Calculated properties

Compound, Case, Functional, Remark, Work function of the surface without the monolayer [eV]
bare Ir(111) substrate, "ordered monolayer of the alcohol C4H10O (R-OH → RO* + ½ H2, R = butyl), coverage 4.49 molecules nm⁻², 2 per surface cell", rev-vdW-DF2, not checked against measurements, 5.79
bare Ta(110) substrate, "ordered monolayer of the thiol C11H25NS (R-SH → RS* + ½ H2, R = 11-aminoundecyl), coverage 5.21 molecules nm⁻², 2 per surface cell", optB88-vdW on rev-vdW-DF2 geometries, not checked against measurements; noisy by about 0.05 eV, 4.99
bare Re(0001), "ordered monolayer of the thiol C6H6S (R-SH → RS* + ½ H2, R = phenyl), 3.81 molecules per nm², 2 per cell", optB88-vdW on rev-vdW-DF2 geometries, not checked against measurements; noisy by about 0.05 eV, 5.25
bare Al(111) substrate, "ordered monolayer of the alcohol C10H5F17O (R-OH → RO* + ½ H2, R = 1H,1H,2H,2H-perfluorodecyl), coverage 2.9 molecules nm⁻², 1 per surface cell", optB88-vdW on rev-vdW-DF2 geometries, not checked against measurements; noisy by about 0.05 eV, 4.20
bare W(110) substrate, "ordered monolayer of the carboxylic acid C13H23F3O2 (R-COOH → RCOO* + ½ H2, R = 12,12,12-trifluorododecyl), coverage 4.72 molecules nm⁻², 1 per surface cell", rev-vdW-DF2, not checked against measurements, 5.07
bare Ti(0001) substrate, "ordered monolayer of the carboxylic acid C11H5F17O2 (R-COOH → RCOO* + ½ H2, R = 1H,1H,2H,2H-perfluorodecyl), coverage 2.69 molecules nm⁻², 1 per surface cell", optB88-vdW on rev-vdW-DF2 geometries, not checked against measurements; r2SCAN+rVV10's magnetism here may be an artefact; noisy by about 0.05 eV, 4.58
bare Rh(111) substrate, "ordered monolayer of the sulfonic acid C4H10O3S (R-SO3H → RSO3* + ½ H2, R = butyl), coverage 4.6 molecules nm⁻², 2 per surface cell", optB88-vdW on rev-vdW-DF2 geometries, not checked against measurements; noisy by about 0.05 eV, 5.46
uncoated θ-TaN(0001) whose outermost layer is Ta, "ordered monolayer of the amine C10H6F17N (R-NH2 → RNH2*, R = 1H,1H,2H,2H-perfluorodecyl), coverage 3.36 molecules nm⁻², 1 per surface cell", optB88-vdW on rev-vdW-DF2 geometries, not checked against measurements; noisy by about 0.05 eV, 5.26